Computed values

compound	symmetry	system	method	remark	result
splitting of chemisorbed TaBr4 into adsorbed TaBr3 and a bromine adatom on Al-terminated Al3Ta(110)	-	-	harmonic transition-state theory on RPBE//rev-vdW-DF2	-	log10 of the rate constant of the forward reaction in s⁻¹ at 200 °C 9.7; log10 of the rate constant of the forward reaction in s⁻¹ at 300 °C 10.2; log10 of the rate constant of the forward reaction in s⁻¹ at 400 °C 10.6; log₁₀(k_−1/s⁻¹), reverse step, per site with θ = 1 for each reacting adsorbate, T = 300 °C 7.2
antipolar orthorhombic (Pbca) Hf0.5Zr0.5O2 with Ge on 3.12% of the cation sites	-	stress-free, one quasi-random Zr16Hf15GeO64 cell	HSE06 on r2SCAN+rVV10 geometries	not checked against measurements	highest occupied level relative to that of the polar Pca2_1 phase, aligned at the anions 0.04 eV; CBO with respect to the polar Pca21 phase, aligned at the anions -0.36 eV
low-density amorphous InGaZnO4 (5.53 g/cm³)	-	O atom (bonded to 1 In, 2 Ga and 1 Zn; 3.01 Å from the defect) at interstitial H (charge -1; as H on metal; nearest metals Ga at 1.5 Å, Ga at 2.5 Å, Ga at 2.6 Å, Zn at 3.2 Å and Ga at 3.4 Å)	LAK on r2SCAN geometries	such values missed their lab check; a learned potential made the glass; usually not the lowest form at this charge; includes a lasting rearrangement of the glass	oxygen-17 quadrupolar coupling C_Q 2.76 MHz
bare molybdenum(110)	-	reaction [C5H13O2Si]* + Ru(tmm)(CO)3 → [C5H13O2Si]Ru(tmm)(CO)2* + CO (Ru(tmm)(CO)3 = tricarbonyl(trimethylenemethane)ruthenium) at a full inhibitor layer of trimethoxy(propyl)silane (bound by Si(nPr)(OMe)3 → SiC5H13O2* + CH2O* + ½ H2; 2.0 per nm²), slab cell with a surface area of 1.54 nm²	r2SCAN+rVV10	not checked against measurements; from a constrained structure, not a true saddle	ETS relative to the separated reactants 1.50 eV; transition-state energy relative to the adsorbed state 2.19 eV
cubic aluminum antimonide	F-43m	Ni dopant on an Al site (Ni(Al))	r2SCAN+rVV10 with HSE06 band edges	spin-orbit coupling matters here, and is left out; less sure for a partly filled d or f shell; this method missed its lab check	transition level ε(0/−1) measured from the VBM 0.59 eV; transition level ε(0/−1) measured down from the CBM 1.17 eV; transition level ε(−1/−2) measured from the VBM 1.36 eV; transition level ε(−1/−2) measured down from the CBM 0.39 eV
rhodium cluster (3 atoms) on SiO2 (α-cristobalite, (101) surface, 4.9 Si-CH3 per nm²)	-	-	r2SCAN+rVV10	this method missed its lab check; reactions weren't searched for, so a lower one may exist	ΔE (surface-bond-breaking vs lowest-energy intact configuration) -0.99 eV
amorphous InGaZnO_x (In/Ga/Zn molar ratio 10/1/1)	-	O atom (bonded to 4 In; 2.63 Å from the defect) at an O vacancy holding two H (charge 0; as two H on metals; the missing O was bonded to 4 In; nearest metals In at 2.1 Å, In at 2.2 Å, In at 2.3 Å, In at 2.3 Å and In at 3.4 Å)	HSE06 on r2SCAN geometries	such values missed their lab check; a learned potential made the glass	oxygen-17 quadrupolar coupling C_Q -1.24 MHz
zinc-blende BP	F-43m	C on P's site, charge -1, no free-carrier scattering, 1e20 defects/cm³	PBEsol (partly with r2SCAN force constants) + T-matrix and Boltzmann transport	the same calculation in r2SCAN missed its lab check on dopants that give free carriers; from a small supercell, whose images affect the defect strongly	lattice thermal conductivity κL at room temperature for a boundary mean free path of 20 nm 29.7 W/m·K; lattice thermal conductivity κL at room temperature for a boundary mean free path of 100 nm 81.7 W/m·K; lattice thermal conductivity κL at room temperature for a boundary mean free path of 1000 nm 203 W/m·K
the gas-phase reaction MoOCl4 + Si(OH)(OSiH3)3 → MoO(OSi(OSiH3)3)Cl3 + HCl	-	second reactant: a molecular model of a lone silanol; surface modeled: silica	transition-state theory with Eckart tunneling on PBE0-D3(BJ)//ωB97X-D3(BJ)	not checked against measurements	log10(k∞/cm³ molecule⁻¹ s⁻¹) at 100 °C -17.5; log10(k∞/cm³ molecule⁻¹ s⁻¹) at 200 °C -17.4; log10(k∞/cm³ molecule⁻¹ s⁻¹) at 300 °C -17.2; log10(k∞/cm³ molecule⁻¹ s⁻¹) at 400 °C -17.1
gaseous SnCl4(NH3)	-	name: amminetetrachlorotin	ωB97M-V//ωB97X-D3(BJ)	-	Cl 3p character of the excess-electron orbital in the relaxed anion 48 %; Sn 5s character of the excess-electron orbital in the relaxed anion 31 %; Sn 5p character of the excess-electron orbital in the relaxed anion 17 %; RMS radius of the excess-electron orbital in the relaxed anion 2.3 Å
amorphous In-Zn oxide (In:Zn = 1:1)	-	In atom (bonded to 6 O; 2.85 Å from the defect) at interstitial H (charge +1; as a hydroxyl; nearest metals In at 2.6 Å, In at 2.6 Å, In at 2.7 Å, In at 2.8 Å and In at 2.8 Å)	DFT-r2SCAN	such values missed their lab check, which had only other elements; a learned potential made the glass; includes a lasting rearrangement of the glass	¹¹⁵In C_Q 289 MHz; asymmetry parameter of the nuclear quadrupole interaction 0.73
elementary step COH* + * → OH* + C* on Ir(211)	-	-	RPBE//rev-vdW-DF2	not checked against measurements	ΔE of reaction with adsorbates at infinite separation 0.10 eV
gas-phase reaction SiMe3(dmae) → SiMe3 + dmae	-	dmae: 2-dimethylaminoethoxo	ωB97M(2)//PBE0-D3(BJ)	not checked against measurements	bond dissociation energy at 298 K (as an enthalpy) 493.2 kJ mol⁻¹
loss of one H atom from adsorbed CH2C(O)CHC(CH2)O to the Ru(0001) surface, leaving CH2C(O)CHC(CH)O* and H*, at an oxygen precoverage of 3.9 atoms per nm²	-	lateral cell area: 1.02 nm²	harmonic transition-state theory on RPBE//rev-vdW-DF2	the layer rearranges into a higher form than its reference, and a lower one may exist	log10 of the rate constant of the forward reaction in s⁻¹ at 200 °C -0.3; log10 of the rate constant of the forward reaction in s⁻¹ at 300 °C 2.1; log10 of the rate constant of the forward reaction in s⁻¹ at 400 °C 3.8; log₁₀(k_−1/s⁻¹), reverse step, per site with θ = 1 for each reacting adsorbate, T = 300 °C 10.9
gaseous GeBr4	-	-	PBE0-D3(BJ)	-	electric dipole moment 0.00 D; ε_HOMO -8.76 eV; calculated energy difference between the LUMO and the HOMO 5.69 eV; zero-point vibrational energy 10.2 kJ mol⁻¹; S° at T = 298 K 389 J/(mol K); strongest infrared absorption peak, harmonic wavenumber 332 1/cm
substrate-free film of 6 cation layers cut parallel to (0001) from a wurtzite-type AlN crystal (P63mc)	-	(2×2) cell, OH⁻(ads) on the (+) face, H⁺(ads) on the (−) face, 4 of each per 33 Å²	r2SCAN on r2SCAN+rVV10 geometries	not checked against measurements; unsure, as the film's gap is nearly or fully closed in r2SCAN+rVV10; includes the effect of the field from its faces' net charge	slab energy in excess of the bulk crystal and free H2O at 0 K, divided by the total area of both surfaces -0.291 J/m^2; 0 K formation energy E_form relative to wurtzite bulk (P63mc) and H2O(g) -50.5 meV per cation; reaction energy relative to the bare film per pair of charges added to the surfaces, with uptake of H2O (negative if favorable) -4.287 eV